Simulation summary

the reaction N(CH3)2* → CH3NCH2* + H* on Si-terminated C49-TiSi2(021) (axes a < c < b) by harmonic transition-state theory on RPBE//rev-vdW-DF2 -> log₁₀ of the forward rate constant kf (s⁻¹) at 200 °C -1.4, log₁₀ of the forward rate constant kf (s⁻¹) at 300 °C 1.1, log₁₀ of the forward rate constant kf (s⁻¹) at 400 °C 2.9, log10 of the reverse reaction rate per site in s⁻¹ at unit coverages and 300 °C 3.7
gaseous FeOBr, name: bromooxoiron by binary-encounter-Bethe (BEB) theory on Hartree-Fock orbitals with an ωB97M-V threshold (remark: not checked against measurements; its ionization threshold is unsure; Hartree-Fock's electronic state may differ from DFT's) -> total electron-impact ionization cross section at the peak 7.94 Å², energy of the electron-impact ionisation cross-section maximum 78 eV
the reaction (CH3)3CN* → CH3C(CH2)(CH3)N* + H* on Si-terminated tetragonal WSi2(112) by harmonic transition-state theory on optB88-vdW//rev-vdW-DF2 (remark: the same calculation in rev-vdW-DF2 missed its lab check on barriers) -> log₁₀ of the forward rate constant kf (s⁻¹) at 200 °C -3.0, log₁₀ of the forward rate constant kf (s⁻¹) at 300 °C -0.2, log₁₀ of the forward rate constant kf (s⁻¹) at 400 °C 1.8, log10 of the reverse reaction rate per site in s⁻¹ at unit coverages and 300 °C -5.0
reaction Mo((CH3)3CN)2Cl* → Mo((CH3)3CN)2* + Cl* on Mo(110) by harmonic transition-state theory on r2SCAN+rVV10//rev-vdW-DF2 (remark: the same calculation in rev-vdW-DF2 missed its lab check on barriers; a ligand is bound by another atom than usual; the barrier may be too low, as DFT didn't follow the whole path) -> log10 of the reverse reaction rate per site in s⁻¹ at unit coverages and 300 °C 2.0
Pd5TlP (P4/mmm, no. 123), r²SCAN geometry by HSE06 -> areal ballistic conductance for transport normal to the (001) plane 0.271 ×10¹⁵ S/m², areal ballistic conductance for transport normal to the (100) plane 0.192 ×10¹⁵ S/m², areal ballistic conductance for transport normal to the (110) plane 0.206 ×10¹⁵ S/m², areal ballistic conductance for transport normal to the (101) plane 0.212 ×10¹⁵ S/m², areal ballistic conductance for transport normal to the (111) plane 0.212 ×10¹⁵ S/m²
hydroxylated α-Al2O3(0001) (15.3 bridging OH/nm²), ordered monolayer of the aminosilane C12H29NSi (O-H* + R-SiMe2(NMe2) → O-SiMe2R* + HNMe2, R = octyl), grafting density 3.41 molecules/nm², 2 per simulation cell by BEEF-vdW on rev-vdW-DF2 geometries (remark: this kind of calculation missed its lab check; such changes were mostly too negative) -> change in work function after coating, taken as the vacuum-level step with band bending neglected 0.53 eV
surface reaction CCC(ads) → C2(ads) + C(ads) on Si-terminated MnP-type RhSi(011) (indexed with b < a < c) by RPBE//rev-vdW-DF2 (remark: not checked against measurements) -> reaction energy relative to isolated adsorbed species, without coadsorbate interactions 0.76 eV
SiH3(NMe2) adsorbed on amorphous SiO2 with 4.1 F per nm², coverage 0.69 per nm², intact by rev-vdW-DF2//r2SCAN+rVV10 (remark: not checked against measurements; one small patch, and a learned potential made the glass; the surface is metastable, as it has a lower form) -> E_ads (negative for stable adsorption) -0.49 eV